{"compound": "Mn6GeSi", "space_group": "C2/m", "method": "DFT-r2SCAN", "average surface energy of the equilibrium crystal shape [J m⁻²]": 1.468, "particle flatness (Wulff model)": 1.05, "elongation of the equilibrium crystal shape": 1.01, "Wulff shape sphericity Ψ": 0.92, "formation energy at a particle size of 5 nm [eV per atom]": -0.019}
{"compound": "Y2TiN3", "space_group": "Immm, orthorhombic", "method": "DFT-PBEsol", "average surface energy of the equilibrium crystal shape [J m⁻²]": 1.06, "particle flatness (Wulff model)": 1.007, "elongation of the equilibrium crystal shape": 1.04, "Wulff shape sphericity Ψ": 0.82, "formation energy at a particle size of 5 nm [eV per atom]": -1.615}
{"compound": "Ir3Te8", "space_group": "R-3", "method": "DFT-PBEsol", "remark": "with most of the surface rearranged", "average surface energy of the equilibrium crystal shape [J m⁻²]": 0.674, "Wulff area fraction of the main facet family [%]": 53, "particle flatness (Wulff model)": 1, "elongation of the equilibrium crystal shape": 1.33, "Wulff shape sphericity Ψ": 0.93, "formation energy at a particle size of 5 nm [eV per atom]": -0.135}
{"compound": "Sc3Mg3In2", "space_group": "P4/mmm", "method": "r2SCAN+rVV10", "average surface energy of the equilibrium crystal shape [J m⁻²]": 1.095, "particle flatness (Wulff model)": 1.26, "elongation of the equilibrium crystal shape": 1, "Wulff shape sphericity Ψ": 0.92, "formation energy at a particle size of 5 nm [eV per atom]": -0.102}
{"compound": "CuCdAlTe3", "space_group": "C222_1, orthorhombic", "method": "r2SCAN+rVV10", "average surface energy of the equilibrium crystal shape [J m⁻²]": 0.48, "Wulff area fraction of the main facet family [%]": 31, "particle flatness (Wulff model)": 1.07, "elongation of the equilibrium crystal shape": 1, "Wulff shape sphericity Ψ": 0.94, "formation energy at a particle size of 5 nm [eV per atom]": -0.311}
{"compound": "Na3CuSe2", "space_group": "R-3c", "method": "r2SCAN+rVV10", "average surface energy of the equilibrium crystal shape [J m⁻²]": 0.43, "Wulff area fraction of the main facet family [%]": 48, "particle flatness (Wulff model)": 1, "elongation of the equilibrium crystal shape": 1.232, "Wulff shape sphericity Ψ": 0.94, "formation energy at a particle size of 5 nm [eV per atom]": -0.874}
{"compound": "Sc4ZrO", "space_group": "R-3m", "method": "DFT-r2SCAN", "average surface energy of the equilibrium crystal shape [J m⁻²]": 1.31, "Wulff area fraction of the main facet family [%]": 35, "particle flatness (Wulff model)": 1.001, "elongation of the equilibrium crystal shape": 1, "Wulff shape sphericity Ψ": 0.94, "formation energy at a particle size of 5 nm [eV per atom]": -0.832}
{"compound": "In8BiAs7", "space_group": "F-43m, cubic", "method": "DFT-PBEsol", "average surface energy of the equilibrium crystal shape [J m⁻²]": 0.49, "particle flatness (Wulff model)": 1, "elongation of the equilibrium crystal shape": 1, "Wulff shape sphericity Ψ": 0.93, "formation energy at a particle size of 5 nm [eV per atom]": -0.029}